{"formula": "lanthanum iridium platinum arsenide (La2IrPt3As4)", "sg": "No. 115", "xc": "r2SCAN", "calculated band gap [eV]": 0.00}
{"formula": "Rh-Au-Zn compound Rh2AuZn3", "sg": "No. 123", "xc": "r2SCAN", "calculated band gap [eV]": 0.00}
{"formula": "calcium tin nitride (Ca3Sn2N2)", "sg": "No. 11", "xc": "HSE06", "calculated band gap [eV]": 0.00}
{"formula": "Ba(BF4)F", "sg": "No. 31", "xc": "HSE06", "calculated band gap [eV]": 10.01}
{"formula": "SrRhPdSnSb", "sg": "No. 129", "xc": "HSE06", "calculated band gap [eV]": 0.00}
{"formula": "lead magnesium rhenium oxide (Pb2MgReO6)", "sg": "No. 225", "xc": "HSE06", "calculated band gap [eV]": 0.00}
{"formula": "C17H17BrN2", "sg": "No. 2", "xc": "HSE06", "calculated band gap [eV]": 4.24}
{"formula": "Mn4Nb2O9", "sg": "P-3c1", "xc": "HSE06", "calculated band gap [eV]": 3.52}
{"formula": "LiAg2NbSe4", "sg": "P-42m", "xc": "r²SCAN+rVV10", "calculated band gap [eV]": 1.33}
{"formula": "barium protactinium plutonium oxide (Ba2PaPuO6)", "sg": "No. 14", "xc": "r2SCAN", "calculated band gap [eV]": 0.91}
{"formula": "strontium gallium osmium oxide (SrGaOsO5)", "sg": "No. 15", "xc": "HSE06", "calculated band gap [eV]": 2.50}
{"formula": "magnesium zinc germanide (MgZnGe)", "sg": "No. 62", "xc": "HSE06", "calculated band gap [eV]": 0.00}